trigonal InGaAlN3 [P3m1] was studied in LDA (remark: doubtful: it includes the strain energy of another functional's geometry), where its E_form equals -0.78 eV atom⁻¹.
Within r²SCAN, tetragonal Li5TiNAs2 [P4/mmm] is found to have an E_form of -0.82 eV atom⁻¹.
monoclinic CoIrNi2Ge4 [Pm] was studied in PBEsol, where its E_form equals -0.36 eV atom⁻¹.
Within PBEsol, orthorhombic In3P2Sb [Imm2] is found to have an E_form of -0.14 eV atom⁻¹.
Within PBEsol, rhombohedral TiNbRu4Al2 [R-3m] (remark: doubtful: it includes the strain energy of another functional's geometry) is found to have an E_form of -0.66 eV atom⁻¹.
NbPtTe4 [P2/m] was studied in PBE (remark: doubtful: it includes the strain energy of another functional's geometry), where its E_form equals -0.33 eV atom⁻¹.
Within PBEsol, trigonal Al3As2Sb [P3m1] is found to have an E_form of -0.29 eV atom⁻¹.
trigonal Zn2Sb2Te5 [P-3m1] was studied in PET-OMat-S (machine-learned potential) (remark: doubtful: it includes the strain energy of another functional's geometry), where its E_form equals -0.14 eV atom⁻¹.
W3MoO12 [P4/mmm] was studied in AM05 (remark: doubtful: it includes the strain energy of another functional's geometry), where its E_form equals -2.05 eV atom⁻¹.
hexagonal MnFe2Pd [P-6m2] was studied in MACE-MPA-0 (machine-learned potential), where its E_form equals 0.11 eV atom⁻¹.
trigonal ZrSeTe [P3m1] was studied in LDA, where its E_form equals -1.16 eV atom⁻¹.
orthorhombic HfPN3 [Amm2] was studied in vdW-DF-cx, where its E_form equals -1.08 eV atom⁻¹.
MoCoIr [Imma] was studied in SevenNet-l3i5 (machine-learned potential), where its E_form equals -0.07 eV atom⁻¹.
Sn2PbS3 [P-3m1] was studied in SevenNet-l3i5 (machine-learned potential), where its E_form equals -0.45 eV atom⁻¹.
Within PET-OMat-S (machine-learned potential), tetragonal CuCa2GaSe4 [I-42m] is found to have an E_form of -1.04 eV atom⁻¹.
monoclinic Ba4Fe2O7 [P2_1/c] was studied in PBE+U, where its E_form equals -2.55 eV atom⁻¹.